DFT results

Formula & Space group & System & Functional & Remark & Result \\
\hline
BaAu2GaSi & P4/nmm & (100) surface, 6.8 Å film & HSE06 & - & density of states within about 0.2 eV of the Fermi energy 0.478 states/eV per atom \\
A15 V$_{3}$Pd & Pm$\bar{3}$n & $\mathrm{Ni_{V}}$ center, 1 of 24 replaced & HSE06 & - & density of states within about 0.4 eV of the Fermi energy 0.782 states/eV per atom \\
CoPtCu2 & I4/mmm & (100) surface, 5.5 Å film & r2SCAN & - & density of states within about 0.2 eV of the Fermi energy 0.508 states/eV per atom; spin polarization near the Fermi level -40.76 %; maximum spin magnetic moment on a single atom 2.181 μB \\
tetragonal AgInSe$_{2}$ & - & $\mathrm{Ti_{In}}$ center, 1 of 8 replaced & WC & - & total spin magnetic moment of the cell 0.923 μB; maximum spin magnetic moment on a single atom 0.821 μB \\
ordered BaIn$_{1.5}$Ga$_{0.5}$O$_{4}$ & R$\bar{3}$m & - & r2SCAN & doubtful & direction-averaged hole mass m$_{h}$ (harmonic mean) 2.521 m_0 \\
ordered In$_{0.25}$Ga$_{0.25}$Al$_{0.5}$N & I$\bar{4}$ & $\mathrm{Va_{Ga}}$ (q = 0) center, 32-site supercell, all Δμ = 0 relative to the elemental phases & MACE-MPA-0 (machine-learned potential) & - & formation energy 6.88 eV \\
BaNb$_{4}$O$_{6}$ & P4/mmm & $\mathrm{Ag_{Nb}}$ center (5-fold site), 1 of 16 replaced & r2SCAN & - & substitution energy E$_{sub}$ 4.03 eV \\
Fr$_{2}$AgTlI$_{6}$ & Fm$\bar{3}$m & - & r2SCAN & - & density of states within about 0.4 eV of the Fermi energy 0.405 states/eV per atom \\
Ca4Ag3Ge & R-3m & Bi substituting for Ge, 1 in 4 & r2SCAN & - & density of states within about 0.4 eV of the Fermi energy 0.437 states/eV per atom \\
MnPdNiGa(100) surface & I$\bar{4}$m2 & film 3.8 angstroms in thickness & PBEsol & doubtful & WF 4.41 eV \\
ScPd2Ag & P4/mmm & neutral Sc vacancy, 32-atom cell & r2SCAN & - & density of states within about 0.4 eV of the Fermi energy 0.161 states/eV per atom \\
Mg$_{3}$AuZn$_{2}$(110) surface & P4/mmm & film 9.3 angstroms in thickness & BEEF-vdW & - & WF 4.19 eV \\